Calculated properties

A freestanding sheet of HfZrS2Se2 [P21/m, No. 11] (1L) was studied in MS1, where its calculated E_g (direct) equals 1.118 eV.
a (100)-oriented MgZrN2 surface [Pnma, No. 62] (9.6 Å thick) was studied in HISS, where its calculated E_g (direct) equals 3.285 eV.
Within HSE06 hybrid DFT, a (001)-oriented PdSnS surface [P213, No. 198] (12.2 Å thick) is found to have a calculated E_g (direct) of 0.724 eV.
a (010)-oriented PbBrI surface [Pnma, No. 62] (11.2 Å thick) was studied in HSE06 hybrid DFT, where its calculated E_g (direct) equals 3.427 eV.
Within HSE06 hybrid DFT, the (11-20) surface of Ga4BAs3Sb2 [R3m] (6.0 Å film) is found to have a calculated E_g (direct) of 0.602 eV.
As measured, bulk GaP0.2As0.8 (alloy, F-43m) has a band gap of 1.65 eV (300 K, direct, electroreflectance). Within HSE06 hybrid DFT, the (100) surface of Ga5PAs4 [I-4m2] (4.0 Å film) is found to have a calculated E_g (direct) of 2.269 eV.
In experiments on CdS (P63mc), the band gap is 2.5 eV (298 K). Within HSE12s, CdS [R3m, No. 160] is found to have a calculated E_g (direct) of 2.270 eV.
Rb2AuCuTe2 [C2/m, No. 12] was studied in DFT-LDA, where its calculated E_g (direct) equals 1.438 eV.
Within GGA-PBEsol, a (010)-oriented MgCd3Te4 surface [Cm, No. 8] (9.2 Å thick) is found to have a calculated E_g (direct) of 1.868 eV.
A sheet of YI3 [R-3] (1 layer) was studied in HSE12s, where its calculated E_g (direct) equals 4.138 eV.
Within DFT-LDA, a (010)-oriented CaBi2O4 surface [Fdd2, No. 43] (14.9 Å thick) is found to have a calculated E_g (direct) of 2.097 eV.
a (010)-oriented Cu2CdGeSSe3 surface [Cm, No. 8] (8.0 Å thick) was studied in HSE06 hybrid DFT, where its calculated E_g (direct) equals 1.974 eV.
Within MGGAC, a freestanding sheet of AsSeCl [P21/m, No. 11] (1L) is found to have a calculated E_g (direct) of 1.688 eV.
CsRbPdSe2 [Imm2, No. 44] was studied in HSE06 hybrid DFT, where its calculated E_g (direct) equals 2.432 eV.
Within HISS+SOC, the (11-20) surface of ZnGa4As4S [R3m] (4.0 Å film) is found to have a calculated E_g (direct) of 2.736 eV.
SrSeO4 [I41/a, No. 88] was studied in HSE06 hybrid DFT, where its calculated E_g (direct) equals 5.973 eV.
The (11-20) surface of MgCu2Se2 [R-3m] (15.7 Å film) was studied in r2SCAN meta-GGA, where its calculated E_g (direct) equals 0.884 eV.
Within HSE06 hybrid DFT, Ge2STe [P21/m, No. 11] is found to have a calculated E_g (direct) of 1.159 eV.
a (110)-oriented LaRu2AlO6 surface [Pmn21, No. 31] (8.9 Å thick) was studied in HSE06 hybrid DFT (remark: doubtful: the cell may not be fully relaxed), where its calculated E_g (direct) equals 0.602 eV.
When bulk ZnSe (F-43m) is measured, the band gap is 2.67 eV (300 K, direct). a (11-20)-oriented ZnSe surface [R3m, No. 160] (4.0 Å thick) was studied in GGA-PBEsol, where its calculated E_g (direct) equals 2.662 eV.
Within HSEsol, In2SnBr2I2 [C2/m, No. 12] is found to have a calculated E_g (direct) of 1.991 eV and a hole effective mass (harmonic mean over directions) of 0.620 m_e.
a (110)-oriented KCuH2 surface [C2/m, No. 12] (12.5 Å thick) was studied in HSE06 hybrid DFT, where its calculated E_g (direct) equals 2.868 eV.
Al2BP2As [I-4m2, No. 119] was studied in GGA-PBEsol, where its calculated E_g (direct) equals 0.689 eV.
Within HSE06 hybrid DFT, a (110)-oriented chalcopyrite CdSiSb2 surface (4.5 Å thick) is found to have a calculated E_g (direct) of 1.062 eV.